{"compound": "amorphous InGaZnO4 (cooled at 270 K/ps)", "system": "Zn atom (bonded to 4 O; 3.80 Å from the defect) at interstitial H (charge -1; as a hydroxyl; nearest metals In at 2.6 Å, In at 2.7 Å, Ga at 2.8 Å, In at 2.8 Å and In at 3.0 Å)", "method": "LAK on r²SCAN geometries", "remark": "such values missed their lab check; a learned potential made the glass; metals trap two of the electrons, and in HSE06 such forms are almost never as stable as charge +1; includes a lasting rearrangement of the glass", "⁶⁷Zn C_Q [MHz]": 21.9}
{"compound": "a-InZnO (In:Zn = 1:2)", "system": "Zn atom (bonded to 5 O at 1.96 to 2.32 Å), defect-free, quenched sample 1", "method": "r2SCAN", "remark": "such values missed their lab check; a learned potential made the glass", "⁶⁷Zn C_Q [MHz]": -19.7, "electric field gradient asymmetry parameter": 0.30}
{"compound": "a-InZnO (In:Zn = 1:3)", "system": "Zn atom (bonded to 4 O at 1.90 to 2.11 Å), defect-free, quenched sample 3", "method": "HSE06 on r²SCAN geometries", "remark": "such values missed their lab check; a learned potential made the glass", "⁶⁷Zn C_Q [MHz]": 21.7}
{"compound": "amorphous indium gallium zinc oxide with an atomic ratio of In:Ga:Zn = 2:1:3", "system": "Zn atom (bonded to 4 O; to 5 O without the defect; 3.13 Å from the defect) at interstitial H (charge -1; as H on metal; nearest metals Ga at 1.6 Å, Ga at 2.0 Å, Zn at 2.6 Å, Zn at 3.1 Å and In at 3.3 Å)", "method": "LAK on r²SCAN geometries", "remark": "such values missed their lab check; a learned potential made the glass; usually not the lowest form at this charge", "⁶⁷Zn C_Q [MHz]": 48.6}
{"compound": "amorphous indium gallium zinc oxide with an atomic ratio of In:Ga:Zn = 1:3:6", "system": "Zn atom (bonded to 4 O at 1.91 to 1.99 Å), defect-free, quenched sample 2", "method": "LAK on r²SCAN geometries", "remark": "such values missed their lab check; a learned potential made the glass", "⁶⁷Zn C_Q [MHz]": -14.1}
{"compound": "a-GaZnO (Ga:Zn = 1:2)", "system": "Zn atom (bonded to 4 O; 3.13 Å from the defect) at interstitial H (charge +1; as a hydroxyl; nearest metals Zn at 2.3 Å, Ga at 2.4 Å, Ga at 2.8 Å, Zn at 3.0 Å and Zn at 3.1 Å)", "method": "r2SCAN", "remark": "such values missed their lab check; a learned potential made the glass; includes a lasting rearrangement of the glass", "⁶⁷Zn C_Q [MHz]": -22.8, "electric field gradient asymmetry parameter": 0.89}
{"compound": "amorphous indium gallium zinc oxide with an atomic ratio of In:Ga:Zn = 1:3:2", "system": "Zn atom (bonded to 4 O at 1.91 to 2.01 Å), defect-free, quenched sample 1", "method": "LAK on r²SCAN geometries", "remark": "such values missed their lab check; a learned potential made the glass", "⁶⁷Zn C_Q [MHz]": 22.6}
{"compound": "amorphous In-Ga-Zn oxide (In:Ga:Zn = 5:1:6)", "system": "Zn atom (bonded to 4 O; 3.31 Å from the defect) at interstitial H (charge -1; as H on metal; nearest metals Zn at 1.7 Å, Zn at 1.7 Å, Zn at 1.8 Å, In at 2.9 Å and Zn at 3.3 Å)", "method": "LAK on r²SCAN geometries", "remark": "such values missed their lab check; a learned potential made the glass; usually not the lowest form at this charge; includes a lasting rearrangement of the glass", "⁶⁷Zn C_Q [MHz]": 18.7}
{"compound": "amorphous In-Ga-Zn oxide (In:Ga:Zn = 1:1:4)", "system": "Zn atom (bonded to 4 O; 2.94 Å from the defect) at an O vacancy holding one H (charge -1; as H on metal; the missing O was bonded to 4 Zn; nearest metals Zn at 1.5 Å, Zn at 1.7 Å, In at 2.1 Å, Zn at 2.7 Å and Zn at 3.3 Å)", "method": "HSE06 on r²SCAN geometries", "remark": "such values missed their lab check; a learned potential made the glass; it may ionize in a larger cell; metals trap two of the electrons, and in HSE06 such forms are almost never as stable as charge +1", "⁶⁷Zn C_Q [MHz]": -15.1}
{"compound": "amorphous In-Zn oxide (In:Zn = 1:1)", "system": "Zn atom (bonded to 4 O; 3.54 Å from the defect) at an O vacancy holding one H (charge +1; as H on metal; the missing O was bonded to 3 In and 1 Zn; nearest metals Zn at 1.9 Å, In at 2.2 Å, In at 2.6 Å, In at 2.7 Å and Zn at 2.7 Å)", "method": "r2SCAN", "remark": "such values missed their lab check; a learned potential made the glass", "⁶⁷Zn C_Q [MHz]": 26.4, "electric field gradient asymmetry parameter": 0.81}
{"compound": "amorphous indium gallium zinc oxide with an atomic ratio of In:Ga:Zn = 4:2:3", "system": "Zn atom (neighbours O at 1.97, 1.98, 2.00 and 2.16 Å; nearest metal Zn at 2.83 Å; 2.3 Å from the defect) at an O vacancy (charge +2; the missing O was bonded to 2 In and 2 Zn; nearest metals Zn at 2.3 Å, In at 2.5 Å, Zn at 2.6 Å, In at 3.1 Å and In at 3.3 Å)", "method": "LAK on r²SCAN geometries", "remark": "such values missed their lab check; a learned potential made the glass; the sign means little, as η is near 1", "⁶⁷Zn C_Q [MHz]": -12.3, "electric field gradient asymmetry parameter": 0.93}